DFT results

Ta3OsB3 (Cmcm, No. 63) | DFT (PBE) | net magnetic moment μ: 0.00 Bohr magnetons per atom
K2Be3O3S (P321, No. 150) | r2SCAN+rVV10 | net magnetic moment μ: 0.00 Bohr magnetons per atom
LaVO4 (P6422, No. 181) | r2SCAN meta-GGA | net magnetic moment μ: 0.00 Bohr magnetons per atom
TaBeB2 (Pnma) | r2SCAN meta-GGA | net magnetic moment μ: 0.00 Bohr magnetons per atom
Ag2SrGeSe4 (I222, No. 23) | r2SCAN meta-GGA | net magnetic moment μ: 0.00 Bohr magnetons per atom
DyCrB4 (Pbam, No. 55) | DFT (PBEsol) (remark: 4f moments left out) | net magnetic moment μ: 0.00 Bohr magnetons per atom
Li2CdSiS4 (Pc, No. 7) | HSEsol | net magnetic moment μ: 0.00 Bohr magnetons per atom
half-Heusler YNiBi (F-43m) | DFT (PBE) | net magnetic moment μ: 0.00 Bohr magnetons per atom
Ra2ZnSi2O7 (P-421m, No. 113) | r2SCAN meta-GGA | net magnetic moment μ: 0.00 Bohr magnetons per atom
Y3Rh (Pnma, No. 62) | DFT (PBE) | net magnetic moment μ: 0.00 Bohr magnetons per atom
CrF3 (Fd-3m, No. 227) | r2SCAN+U | net magnetic moment μ: 0.00 Bohr magnetons per atom
Y3BeI3 (P-31m, No. 162) | r2SCAN meta-GGA | net magnetic moment μ: 0.11 Bohr magnetons per atom
Hg2HfF6 (C2/c, No. 15) | r2SCAN+rVV10 | net magnetic moment μ: 0.00 Bohr magnetons per atom
ZnIn2S4 (Cmc21, No. 36) | r2SCAN+rVV10 | net magnetic moment μ: 0.00 Bohr magnetons per atom
LaZrSi (P4/nmm, No. 129) | r2SCAN meta-GGA | net magnetic moment μ: 0.10 Bohr magnetons per atom
YOI (P4/nmm, No. 129) | HSE06+D3 | net magnetic moment μ: 0.00 Bohr magnetons per atom
NaCu3Se2 (P2/c, No. 13) | HSE06 hybrid DFT | net magnetic moment μ: 0.00 Bohr magnetons per atom
Pr2FeIrO6 (P21/c, No. 14) | r2SCAN meta-GGA (remark: 4f moments left out) | net magnetic moment μ: 0.00 Bohr magnetons per atom
Ba2ZrReO6 (I4/mcm) | r2SCAN meta-GGA | net magnetic moment μ: 0.00 Bohr magnetons per atom
YbHfO3 (Pnma, No. 62) | HSE06 hybrid DFT | net magnetic moment μ: 0.00 Bohr magnetons per atom
W2Ni2BeSi (Cmcm, No. 63) | r2SCAN meta-GGA | net magnetic moment μ: 0.00 Bohr magnetons per atom
SrFe2O4·H2O (Cm, No. 8) | r2SCAN+rVV10 | net magnetic moment μ: 0.00 Bohr magnetons per atom
P2SeS2 (P43212, No. 96) | r2SCAN meta-GGA | net magnetic moment μ: 0.00 Bohr magnetons per atom
LuHfTaO6 (Pna21, No. 33) | r2SCAN meta-GGA | net magnetic moment μ: 0.00 Bohr magnetons per atom